First-principles data

gaseous HfCl3(OEt)⁻ (doublet, anion of: trichloro(ethoxo)hafnium) was studied in ωB97X-D3(BJ), where its zero-point energy equals 1.984 eV.

Within HSE06+rVV10 on r2SCAN+rVV10 geometries, one Mo atom on free-standing graphene with a 555-777 divacancy (remark: the same calculation in r2SCAN+rVV10 missed its lab check; the saddle is unconfirmed) is found to have an ETS (through-sheet penetration, free atom = 0) of 1.50 eV and a transition-state energy of through-layer migration, adatom on the pristine layer as reference of 1.76 eV.

A Ga atom (bonded to 4 O; 3.33 Å from the defect) at interstitial H (charge -1; as a hydroxyl; nearest metals Ga at 2.3 Å, Ga at 2.4 Å, Ga at 2.4 Å, Ga at 2.9 Å and Ga at 3.0 Å) in amorphous GaZnO_x (Ga/Zn = 5/1) was studied in LAK on r2SCAN geometries (remark: such values missed their lab check; a learned potential made the glass; metals trap two of the electrons, and in HSE06 such forms are almost never as stable as charge +1), where its C_Q(⁷¹Ga) equals 17.5 MHz.

HF2⁻ attack on a Zr(OH)2F-OZr(OH)3 cluster representing ZrO2 with Zr–O bond rupture in aqueous medium (3 further explicit waters, etchant at 1 mol/L, a path on which the metal first binds the new group) was studied in ωB97M-V/SMD//B3LYP-D4 (remark: this method missed its lab check; the metal has fewer neighbors than in many solids, so may react far more easily than its film; the metal may hold too few waters; ωB97M-V's barriers on metals are below measured ones; forms with a further bridge, which can be much lower, were left out), where its gas-phase electronic contribution to the activation free energy at 25 °C equals 46.7 kJ mol⁻¹, its implicit solvation contribution to the free energy barrier at 25 °C equals 10.2 kJ mol⁻¹, its ZPE correction to the activation free energy at 25 °C equals 0.1 kJ mol⁻¹, its thermal enthalpy component of the free energy barrier at 25 °C equals -0.7 kJ mol⁻¹ and its entropic contribution (−TΔS‡) to the Gibbs free energy of activation at 25 °C equals 0.9 kJ mol⁻¹.

A surface Mo atom (bonded to 2 O and 10 Mo, and to O of the adsorbate; 1.1 Å below the adsorbate-free surface's top heavy atom) beside intact adsorbed tricarbonyl(2,3-dimethylbutadiene)ruthenium on Mo(110), with half a layer of O in threefold hollows (2×1) (coverage 0.89 per nm²) was studied in RPBE ΔSCF on r2SCAN+rVV10 geometries (remark: its lab check passed, but had no case like this; at best metastable, as a reacted form is lower), where its Mo 3d5/2 binding energy (referenced to the Fermi level, calibrated to one measured line) equals 228.29 eV and its Mo 3d5/2 BE shift from the substrate signal equals 0.39 eV.

Be on Si's site in 3C-SiC [F-43m] (charge -2) was studied in DFT-HSE06, where its Be self-force constant (same in all directions) equals 10.9 eV/Å².

polar orthorhombic (Pca21) ZrO2 with Lu on 12.5% of the cation sites and Ta on 12.5% of the cation sites (stress-free, one quasi-random Zr24Lu4Ta4O64 cell, uniform polarization reversal with oxygen crossing the cation planes, through Pbcm) was studied in r2SCAN+rVV10, where its mean anion displacement relative to the cations equals 0.697 Å and its Z* of an anion averaged over its travel equals -2.02 e.

Within r2SCAN+rVV10, polar orthorhombic (Pca21) ZrO2 with Sr on 6.25% of the cation sites and compensating vacancies on 3.12% of the O sites, with the dopants filling adjacent cation planes in turn, normal to the polar phase's b axis (stress-free, Zr30Sr2O62 cell, single domain, axis 1 the long one and 3 along the polarization as counted from fluorite) is found to have a clamped-ion piezoelectric constant e33 of 0.55 C/m², a piezoelectric tensor component e33, internal-displacement contribution of -1.73 C/m² and an unrelaxed-ion elastic constant C33 of 405 GPa.

Within transition-state theory on r2SCAN+rVV10, the reaction Hf(NEtMe)4 → C12H31HfN4* + H* (by C-H scission; Hf(NEtMe)4 = tetrakis(ethylmethylamido)hafnium) at a full inhibitor layer of ethanol (bound by EtOH → C2H5O* + ½ H2; 6.7 per nm²) on bare W(110) (1.48 nm² cell, gas at 10 Pa) (remark: not checked against measurements; an unconfirmed saddle; the inhibitors move aside, over an unknown barrier; with estimated vibrations) is found to have an Arrhenius activation energy for reaction from the adsorbed state (250 °C) of 2.40 eV, a log10(A / s⁻¹) for the reaction from the adsorbed state at 250 °C of 9.4, a log k (base 10, k in s⁻¹) for the surface reaction from the adsorbed state at 250 °C of -13.7, a log10 kr (reverse reaction, kr in s⁻¹) at 250 °C of 1.5 and a log10 γ (γ = reaction probability per collision) at 250 °C of -27.5.

gaseous MoHF4⁺ (singlet, rearranged, cation of: tetrafluorohydridomolybdenum) was studied in ωB97X-D3(BJ) (remark: lacks the spin-orbit correction), where its Hirshfeld atomic charge of Mo equals 1.18 e, its Hirshfeld atomic charge of H equals 0.33 e, its lowest Hirshfeld partial charge on any F atom equals -0.19 e and its highest net charge on an individual fluorine atom from Hirshfeld population analysis equals -0.02 e.

Within DFT-r2SCAN, the (111) surface of cubic RuAl (ruthenium aluminide) [Pm-3m, no. 221] (15.5 Å slab, with a stepped cut in a cell of 4.22 × 7.30 Å) (remark: r2SCAN probably overstates the clean faces' magnetism) is found to have a work function of 4.59 eV.

the gas-phase reaction Li(dmap) + H2O → Li(OH) + Hdmap (dmap: 1-dimethylamino-2-propoxo) was studied in transition-state theory on ωB97M(2)//PBE0-D3(BJ) (remark: not checked against measurements; the saddle lies below the separated products; the reactants first form a complex; the barrier from the reactants' complex may be much higher), where its log10(k_obs/s⁻¹) under pseudo-first-order conditions, 100 Pa co-reactant, 200 °C equals 2.7, its log10(k_obs/s⁻¹) under pseudo-first-order conditions, 100 Pa co-reactant, 300 °C equals 3.5 and its log10(k_obs/s⁻¹) under pseudo-first-order conditions, 100 Pa co-reactant, 400 °C equals 4.1.

Within r2SCAN ΔSCF, an O atom (neighbours Ga at 1.86 Å (which has 4 O), Zn at 1.91 Å (4 O), Zn at 1.93 Å (4 O); 2.41 Å from the defect) at interstitial H (charge -1; as H on metal; nearest metals Zn at 1.6 Å, Zn at 1.6 Å, Zn at 2.6 Å, Zn at 2.8 Å and Zn at 3.5 Å) in amorphous GaZnO_x (Ga/Zn = 1/2) (remark: not checked against measurements; a learned potential made the glass; usually not the lowest form at this charge; includes a lasting rearrangement of the glass; without the cell's charged background, about 0.2 eV higher per unit of positive charge) is found to have an O 1s core-level shift (CLS) from the mean O binding energy in the pristine film of -0.15 eV.

A fluorine dopant on a silicon site (FSi) in cubic CoSi (cobalt monosilicide) [P213, no. 198] was studied in RPBE (remark: it's magnetic in only some functionals), where its F defect site moment along the supercell's total magnetic moment equals 0.05 μ_B.

Within LAK on r2SCAN geometries, an O atom (bonded to 1 Ga and 2 Zn; 3.47 Å from the defect) at interstitial H (charge +1; as a hydroxyl; nearest metals In at 2.5 Å, Zn at 2.6 Å, Zn at 2.8 Å, Ga at 2.9 Å and Zn at 3.2 Å) in a-InGaZnO4 (low density, 5.53 g/cc) (remark: such values missed their lab check; a learned potential made the glass) is found to have a C_Q(¹⁷O) of 4.26 MHz.

w-AlN:Ga with Ga at 33.3% of cation sites (stress-free, one quasi-random Al32Ga16N48 cell) was studied in r2SCAN+rVV10, where its average Born effective charge of Al perpendicular to the c axis equals 2.56 e, its mean Z*33 of Al (3 ∥ c) equals 2.70 e, its average Born effective charge of Ga perpendicular to the c axis equals 2.56 e, its mean Z*33 of Ga (3 ∥ c) equals 2.70 e, its average Born effective charge of N perpendicular to the c axis equals -2.56 e and its mean Z*33 of N (3 ∥ c) equals -2.70 e.

Within CCSD(T) with measured sublimation enthalpies and rev-vdW-DF2's formation energy of the solid, the formation of Ru2Si3(s) + 3 CH3NCH2(g) + 8 CO(g) + 6 H2(g) from 2 Ru(CO)4(g) + 3 SiH3N(CH3)2(g) is found to have a ΔH_298K for the reaction of 1.32 eV.

Within r2SCAN+rVV10, cation-codoped polar orthorhombic ZrO2 containing Gd (3.12% of cation sites) and Nb (3.12% of cation sites) (stress-free, one quasi-random Zr30GdNbO64 cell) is found to have a tr(ε^S)/3 (static, relative) of 25.7, a static dielectric constant along the long a axis at fixed strain of 21.9, a static dielectric constant along b at fixed strain of 27.6 and a static dielectric constant parallel to the polarization axis c at constant strain of 27.5.

Within binary-encounter-Bethe (BEB) theory on Hartree-Fock orbitals with an ωB97M-V threshold, gaseous PtCl2(CO)2 (name: dicarbonyldichloroplatinum) (remark: not checked against measurements; Hartree-Fock's electronic state may differ from DFT's) is found to have a total electron-impact ionization cross section at 100 eV of 15.6 Å², a total electron-impact ionization cross section at 200 eV of 12.9 Å², a total electron-impact ionization cross section at 500 eV of 7.79 Å² and a total electron-impact ionization cross section at 1000 eV of 4.79 Å².

An O atom (bonded to 2 In and 1 Ga; 3.30 Å from the defect) at an O vacancy (charge 0; the missing O was bonded to 1 In, 1 Ga and 1 Zn; nearest metals In at 1.9 Å, Zn at 2.0 Å, Ga at 2.0 Å, Zn at 3.2 Å and Zn at 3.3 Å) in amorphous mixed oxide of indium, gallium and zinc in the atomic proportions 1:1:4 was studied in HSE06 on r2SCAN geometries (remark: such values missed their lab check; a learned potential made the glass; it may ionize in a larger cell), where its C_Q(¹⁷O) equals 4.26 MHz.

Sc,F-codoped polar orthorhombic HfO2 (Pca2₁) with Sc on 12.5% of cation sites and F on 6.25% of anion sites (stress-free, one quasi-random Hf28Sc4O60F4 cell, uniform polarization reversal with oxygen crossing the cation planes, through Pbcm) was studied in HSE06 on r2SCAN+rVV10 geometries (remark: not checked against measurements), where its polarisation switching barrier equals 170.3 meV per formula unit.

a rock-salt MgO supercell with 4 of its 16 Mg atoms replaced by Be (one quasi-random cell, (111) film clamped to the lattice of NbN, space group P1, pseudocubic axes a ≤ b ≤ c) was studied in DFT-PBEsol (remark: not checked against measurements; the rock-salt cell is probably only metastable; the rock-salt cell is far from its ideal form; for one orientation of the dopants), where its a-axis length equals 4.255 Å, its lattice constant b equals 4.272 Å, its lattice parameter c equals 4.460 Å, its cell volume divided by the number of formula units equals 20.18 Å^3 and its maximum deviation from 90° of the angles between lattice vectors equals 4.9 °.

Within rev-vdW-DF2, one aluminum atom incorporated at the titanium lattice site 1.3 Å below the Al3Ti (110) surface terminated by aluminum (remark: this method missed its lab check on pure metals) is found to have an Al-for-Ti substitution energy vs. solid aluminum and titanium of 1.62 eV and a ΔE_seg (this site minus the equivalent site at 4.0 Å depth) of -0.03 eV.

dissociative electron capture by gaseous CuHCl to give CuH⁻ and atomic chlorine was studied in r2SCAN-D4//ωB97X-D3(BJ) (remark: not checked against measurements), where its thermochemical threshold at 0 K equals 2.10 eV.